DFT results

* θ-Al2O3 in C2/m, Mg(Al)–H(i) complex, charge +1, spin 1/2, on the Al site with 6 O at a mean 1.93 Å, about C1 symmetry, nucleus: Mg with 6 O at 1.94 to 2.17 Å, part of the defect, 2.11 Å from the atom with the most spin: DFT-HSE06 (remark: HSE06, which gave the structure, may spread the hole too far; the isotropic part lacks core polarization) principal ²⁵Mg hyperfine value (smallest in size) 1.53 MHz, principal ²⁵Mg hyperfine value (middle in size) 2.31 MHz, principal ²⁵Mg hyperfine value (largest in size) 2.33 MHz
* wurtzite GaN, B(Ga)–Sc(Ga) complex, charge 0, Cs symmetry, local vibrational mode: the 2nd highest of 6: HSE06 at r2SCAN's lattice (remark: may lie within the host's longitudinal optical band) harmonic wavenumber 788 cm-1
* bare (0001) β-Si3N4, Si atom (in Cl4Si2; bonded to Cl and Si, and to 3 N of the surface) of reacted Si2Cl6 (split into Cl4Si2 (on N and Si) and 2 × Cl (on Si)), surface concentration Γ = 0.67 nm⁻²: r2SCAN+rVV10 (remark: the surface is metastable, as it has a lower form; other products may be lower) bond length Si-Cl 2.22 Å, bond length Si-Si 2.34 Å, shortest bond length Si-N (to the surface) 1.81 Å, longest bond length Si-N (to the surface) 2.05 Å, height above the adsorbate-free surface's top heavy atom 0.3 Å
* (Sc, W) co-doped monoclinic ZrO2 (P21/c) with 12.5% Sc and 6.25% W on the cation sites, relaxed lattice parameters and positions (zero stress), one Zr26Sc4W2O64 SQS, no configurational averaging: DFT-HSE06 (remark: not checked against measurements) mean optical permittivity 4.57
* Nb2N in P-31m, Mg(Nb) defect: optB86b-vdW on r2SCAN geometries (remark: not checked against measurements) solution energy (against bulk Mg and bulk Nb) 1.21 eV
* a single Fe adatom on a free monolayer of MoS2, with one top S in 16 missing, unreacted with the surface: DFT-PBEsol (remark: the same calculation in r2SCAN+rVV10 missed its lab check) binding energy against the free atom (positive if bound) 4.22 eV
* (0001)-oriented wurtzite Ga0.67Sc0.33N between short-circuited nitrogen-terminated HfN(111) electrodes, 8 cation layers thick, ordered alloy with minority cations in zigzag chains, rock-salt HfN strained to match the film, abrupt interfaces, single domain: PBEsol with a finer k-mesh on r2SCAN+rVV10 geometries (remark: the same calculation in r2SCAN+rVV10 missed its lab check; an electrode reconstructed; includes any change in the interface's bonding) change in the electron barrier on polarization switching (pointing away from the electrode minus toward it) 1.42 eV
* α-MoO3 (010), clean surface, etch step F2(g) → F (near the surface, with no covalent bond to it) + F (on 1 Mo) (F2 breaking its F-F bond), cell area 1.29 nm²: transition-state theory on rev-vdW-DF2//r2SCAN+rVV10 (remark: not checked against measurements; the slab may be too thin) log10 of the rate of crossing the barrier in s⁻¹ (from the gas at 1 Torr, per free site, 25 °C) -7.6, log10 of the rate of crossing the barrier in s⁻¹ (from the gas at 1 Torr, per free site, 250 °C) -3.3, log10 of the rate of crossing the barrier in s⁻¹ (from the gas at 1 Torr, per free site, 600 °C) -0.8
* Au atom dissolved interstitially in amorphous HfO2, defect charge +1, energetically preferred site of each cell, arithmetic mean over cells: DFT-r2SCAN (remark: a learned potential made the glass) Bader charge of Au 0.41 e, net spin moment 0.0 μB
* shorted capacitor of polar (Pca21) Hf0.5Zr0.5O2 (001) on Ti-ended TiN(111) and under Ir(111), 8 cation planes thick, ordered alloy, rock-salt TiN and fcc Ir strained to fit the film, abrupt single-domain model, polarization counted from cubic fluorite, polarized away from the top interface: RPBE on r2SCAN+rVV10 geometries (remark: the same calculation in HSE06 missed its lab check; the top electrode is strained by up to 6.9%; the film became distorted at an interface) electron barrier (interface that the polarization points away from) 1.86 eV, electron barrier (interface that the polarization points toward) 0.40 eV, hole barrier (interface that the polarization points away from) 2.24 eV, hole barrier (interface that the polarization points toward) 3.70 eV
* unsupported 6-cation-layer (100) slab cleaved from ferroelectric o-Hf0.5Zr0.5O2 (Pca21), polar axis c, Hf and Zr in alternate planes, 1×2 cell, bare, doped with 1 Y for Hf and 1 interstitial H per 51 Å² cell, dopants in the outermost cation layer at the face with the lower vacuum level before doping: r2SCAN+rVV10 (remark: this method missed its lab check; the doped film is only metastable; the doped film is only metastable with the dopants in the middle) segregation energy from the film's middle (negative if favorable) -1.694 eV per Y
* adsorbate-free TiN(100), ordered monolayer of the phosphonic acid C7H9O3P (R-PO(OH)2 → RPO3H* + ½ H2, R = benzyl), grafting density 3.74 molecules/nm², 1 per simulation cell: optB88-vdW on rev-vdW-DF2 geometries (remark: not checked against measurements; noisy by about 0.05 eV) work function of the uncoated surface 3.20 eV